PbBrF (001) [P4/nmm]/ZnTe (100) [F-43m], fit 2 | r2SCAN+rVV10 with HSE06 band edges | valence band discontinuity ΔE_v (positive if higher in PbBrF): -2.43 eV | conduction band discontinuity ΔE_c (positive if higher in PbBrF): -1.20 eV